Simulation summary

- (100) Mg<sub>5</sub>ZnO<sub>6</sub> surface (C2/m, no. 12), 19.0 Å film: rigid-ion Morse (force field) surface energy per unit area 1.10 J/m2